Simulation summary

compound & system & theory & remark & result \\
\hline
gaseous VH(O)Cl2 & - & ωB97X-D3(BJ) & - & dipole moment 0.63 D \\
step NH3* + Cl* → NH2* + HCl* on Mo(110) with a preadsorbed Cl coverage of 5.3 nm⁻² & 1.12 nm² cell & RPBE//rev-vdW-DF2 & the clean surface's value is doubtful & ΔE_TS relative to the clean surface (gas-phase reference for both) 0.61 eV \\
unmodified (-111) face of monoclinic-phase ZrO2 & etch step SF6(g) → F (on 1 Zr) + F (on 2 Zr) + SF4 (on 1 Zr), where the SF4 is held only through its F, with no bond from its S to the surface (SF6 breaking its S-F bond), 1.33 nm² cell & transition-state theory on rev-vdW-DF2//r2SCAN+rVV10 & not checked against measurements; its electronic state is in doubt; the path was followed in a higher electronic state & lg(r/s⁻¹) per free surface site at 25 °C, starting from the gas at a pressure of 1 Torr -6.0; lg(r/s⁻¹) per free surface site at 250 °C, starting from the gas at a pressure of 1 Torr -1.6; lg(r/s⁻¹) per free surface site at 600 °C, starting from the gas at a pressure of 1 Torr 1.1; log10 of the rate constant (s⁻¹) from the adsorbed state at 25 °C 0.4; log10 of the rate constant (s⁻¹) from the adsorbed state at 250 °C 6.4; log10 of the rate constant (s⁻¹) from the adsorbed state at 600 °C 9.7 \\
amorphous Al2O3 surface at a coverage of 7.2 OH per nm² & surface O atom (bonded to H and Al, and to Al of the adsorbate; level with the adsorbate-free surface's top heavy atom) beside intact adsorbed AlMe2(OiPr), coverage 0.90 per nm² & PBEsol ΔSCF on r2SCAN+rVV10 geometries & its lab check passed, but had no case like this; one small patch, and a learned potential made the glass; the surface is metastable, as it has a lower form; a bond of the surface opens & oxygen 1s ionisation energy referred to the adsorbate-free surface's vacuum level after calibration against a single measured line 538.20 eV; binding energy offset of the oxygen 1s photoemission peak from the substrate's own peak 2.16 eV \\
self-trapped-hole peroxide state (q = +2) in a-In-Ga-Zn-O with In:Ga:Zn = 2:3:1 & Fermi level at the conduction band minimum, against the perfect film & r²SCAN & a learned potential made the glass; not checked against measurements, and a related check on crystals missed & standard deviation over sites at the top of the valence band of the formation energy (charge +2) 0.42 eV \\
dissociative electron ionisation of an isolated Mo(O)H molecule into MoO⁺, atomic hydrogen and 2 outgoing electrons & - & r2SCAN-D4//ωB97X-D3(BJ) & not checked against measurements; a ground state's spin is unsure & E_th (thermochemical, 0 K) 10.56 eV \\
wurtzite-type GaN with indium substituted on 16.7% of the cation sites & (0001) film at +2% biaxial strain, one quasi-random Ga40In8N48 cell, single domain & r²SCAN & the same calculation in r2SCAN+rVV10 missed its lab check & clamped-film piezoelectric coefficient d33,f along the film normal 3.40 pm/V \\
gas-phase dissociation SnMe3(Me-amd) → SnMe3 + Me-amd & Me-amd: N,N'-dimethylacetamidinato & B2GP-PLYP-D3(BJ)//ωB97X-D3(BJ) & not checked against measurements & bond dissociation energy (BDE) at 0 K 3.29 eV \\